## monoclinic MgGaSn4 in P21/c, no. 14
r²SCAN results
calculated Eg: 0.00 eV

## rhombohedral Zr2Ir3Ge in R-3m, no. 166
r²SCAN results
unscreened free-electron (Drude) plasma energy: 4.58 eV
lowest principal unscreened plasma frequency: 3.77 eV
lowest bulk plasmon energy: 15.84 eV
solar absorptance αs (opaque): 40 %
daylight transmittance of a 10 nm film: 22 %
hyperbolic spectral bandwidth Δ(ħω): 0.00 eV